{"formula": "Hf3Se8Zr", "sg": "C2/m, monoclinic", "case": "+1% isotropic strain within the (100) plane", "xc": "PBE+D3(BJ)", "energy relative to the unstrained cell [meV/atom]": 1.979, "mean in-plane stress, positive in tension [GPa]": 1.333}